First-principles data

At the r2SCAN meta-GGA level, Ce2AlN3 in C2/c, no. 15 shows a shear modulus of 71 GPa and a Young's modulus of 180 GPa.